Calculated properties

* As vacancy with 2 added H near the interface of Al2O3 on Ga-terminated GaAs(001), 1.7 Å into the GaAs from interface 1, the upper cation-terminated (001) face of GaAs against Al2O3: HISS (remark: one site in one model; one charge is only metastable; includes a wider rearrangement of the stack; the same calculation in HSE06 missed its lab check) (-1/-2) charge transition level above the VBM of GaAs 2.57 eV, (-1/-3) charge transition level above the VBM of GaAs 2.18 eV